Simulation summary

## orthorhombic ordered Hf0.5Ti0.5NiSi in Amm2, +3% biaxial strain in the (001) plane, other dimensions held
r2SCAN meta-GGA results
remark: doubtful: the average over energy may be far from the value at the Fermi level itself, and can even change the other way
density of electronic states g(E) within roughly 0.2 eV on either side of the Fermi level: 0.532 states/eV per atom

## cubic PuPd3C in Pm-3m
DFT (PBEsol) results
density of electronic states g(E) within roughly 0.2 eV on either side of the Fermi level: 2.887 states/eV per atom
degree of spin polarisation around EF: 76.07 %
c11: 232.9 GPa
c12: 136.4 GPa
c44: -12.42 GPa
largest local magnetic moment (spin contribution): 4.933 Bohr magnetons

## hexagonal ordered TiP0.5Sb0.5 in P63/mmc, -2% uniaxial strain along [11-20]
r2SCAN meta-GGA results
density of electronic states g(E) within roughly 0.2 eV on either side of the Fermi level: 0.355 states/eV per atom
E(ε) − E(0): 3.828 meV atom⁻¹
uniaxial stress σ (positive in tension): -3.098 GPa

## hexagonal W2AlC in P63/mmc
r2SCAN meta-GGA results
density of electronic states g(E) within roughly 0.2 eV on either side of the Fermi level: 0.597 states/eV per atom
arithmetic mean of the Voigt and Reuss shear moduli: 107.0 GPa
isotropic Young's modulus in the Voigt–Reuss–Hill (VRH) scheme: 277.2 GPa
c11: 331.8 GPa
c12: 108.9 GPa
c13: 206.4 GPa

## HfNb2WC3 in R3m, at 6 GPa
vdW-DF results
density of electronic states g(E) within roughly 0.2 eV on either side of the Fermi level: 0.437 states/eV per atom

## tetragonal Co3Pd2Si5 in P4/mmm
DFT-LDA results
density of electronic states g(E) within roughly 0.2 eV on either side of the Fermi level: 0.730 states/eV per atom

## trigonal Y3Sb2Te in P-3m1
DFT (PBEsol) results
density of electronic states g(E) within roughly 0.2 eV on either side of the Fermi level: 0.300 states/eV per atom
arithmetic mean of the Voigt and Reuss shear moduli: 38.18 GPa
isotropic Young's modulus in the Voigt–Reuss–Hill (VRH) scheme: 95.89 GPa
c11: 114.4 GPa
c12: 33.48 GPa
c13: 49.52 GPa

## orthorhombic RhAuCu4 in Pmmm, -1.5% biaxial strain in the (001) plane
optPBE-vdW results
density of electronic states g(E) within roughly 0.2 eV on either side of the Fermi level: 0.678 states/eV per atom

## rock-salt SnP in Fm-3m
r2SCAN meta-GGA results
density of electronic states g(E) within roughly 0.2 eV on either side of the Fermi level: 0.311 states/eV per atom
mean Fermi velocity ⟨vF⟩: 14.13 10⁵ m/s

## CrPb2 in P6222
TASK results
density of electronic states g(E) within roughly 0.2 eV on either side of the Fermi level: 0.437 states/eV per atom
degree of spin polarisation around EF: 14.20 %
largest local magnetic moment (spin contribution): 4.374 Bohr magnetons

## rhombohedral ordered TiS0.5Se0.5Te in R3m, on the lattice of Mo2SSeTe2
rVV10 results
density of electronic states g(E) within roughly 0.2 eV on either side of the Fermi level: 0.834 states/eV per atom

## Co7Al in Fm-3m
AM05 results
density of electronic states g(E) within roughly 0.2 eV on either side of the Fermi level: 1.452 states/eV per atom
degree of spin polarisation around EF: -46.85 %
largest local magnetic moment (spin contribution): 1.337 Bohr magnetons

## tetragonal CoNi4 in I4/mmm, on the lattice of RhNi4
HSE06 hybrid DFT results
density of electronic states g(E) within roughly 0.2 eV on either side of the Fermi level: 0.423 states/eV per atom
degree of spin polarisation around EF: -58.02 %
largest local magnetic moment (spin contribution): 2.179 Bohr magnetons

## tetragonal Pd5Cu in P4/mmm
DFT (PBEsol) results
density of electronic states g(E) within roughly 0.2 eV on either side of the Fermi level: 1.774 states/eV per atom
arithmetic mean of the Voigt and Reuss shear moduli: 54.32 GPa
isotropic Young's modulus in the Voigt–Reuss–Hill (VRH) scheme: 149.4 GPa
c11: 288.9 GPa
c12: 129.7 GPa
c13: 182.1 GPa

## rhombohedral Rh3Ni2 in R-3m
optB86b-vdW results
density of electronic states g(E) within roughly 0.2 eV on either side of the Fermi level: 1.715 states/eV per atom
degree of spin polarisation around EF: -22.04 %
largest local magnetic moment (spin contribution): 0.503 Bohr magnetons

## MgCu2-type YNi2
HSE06 hybrid DFT results
density of electronic states g(E) within roughly 0.2 eV on either side of the Fermi level: 0.258 states/eV per atom